BST50 (BaSrTi$_2$O$_6$) [#38], +4.5% biaxial strain in the (001) plane by rigid-ion Morse (force field) (remark: doubtful) → cell volume per atom 13.3 Å³ per atom
SnTiS$_4$ [#10] by PBE+D3(BJ) → density 3.987 g/cc, mean NN distance 2.467 angstrom, lattice parameter a 5.588 angstrom, b 3.522 angstrom, unit-cell parameter c 6.240 angstrom, interaxial angle β in the conventional cell 91.21 degrees
ZrSiGeC [#160] by PW91 → cell volume per atom 18.8 Å³ per atom
zincblende copper(I) chloride [#216] by GFN1-xTB (tight binding) → Voigt–Reuss–Hill shear modulus 12.61 GPa, aggregate Young's modulus Y (VRH) 35.33 GPa, stiffness matrix element C11 69.53 GPa, stiffness matrix element C12 54.81 GPa, stiffness matrix element C44 18.08 GPa; vs lab value: shear modulus 8.78 GPa (zincblende, Hill average from single-crystal stiffnesses, ultrasonic pulse), Young's modulus 24.8 GPa, C11 47 GPa (sphalerite, 300 K), C12 36.2 GPa (sphalerite, 300 K), C44 13.6 GPa (nantokite)
Nb$_2$VGe$_2$ [#127] by DFT-PBE → lattice parameter a 6.672 angstrom, unit-cell parameter c 3.639 angstrom
Cs$_4$ClBr$_3$ [#65], -1% biaxial strain in the (001) plane by PET-MAD-S 1.6 (machine-learned potential) → cell volume per atom 38.5 Å³ per atom
MoTe2, sheet, -1% biaxial strain in its plane by DFT-PBEsol → mean NN distance 2.695 angstrom, thickness excluding van der Waals radii 3.632 angstrom, minimum first-shell distance around Te 2.695 angstrom, distance from tellurium to the furthest atom in its first coordination sphere 2.695 angstrom
KLaH$_2$ [#164] by PW91 (remark: doubtful) → DOS within ~0.2 eV of E$_F$ 0.284 states/eV per atom
LuAP (LuAlO$_3$) [#161], +0.8% biaxial strain in the (0001) plane by rSCAN → reciprocal of the direction-averaged inverse hole effective mass 0.921 mₑ
MgCdSSe [P3m1], +3.6% uniaxial strain along [11-20], other dimensions held by DFT-PBEsol → lowest optical phonon frequency at Γ (imaginary shown as negative) 50.00 1/cm, mean electronic dielectric constant ε$_∞$ 5.481, polarization-averaged long-wavelength refractive index 2.341
ScAlN$_2$ [#123], +1.5% shear strain between [100] and [001] by GW (G0W0@PBE) → calculated band gap 1.77 eV
B$_5$AlN$_6$ [#146], +1% uniaxial strain along [0001] by PET-MAD-S 1.6 (machine-learned potential) → cell volume per atom 6.6 Å³ per atom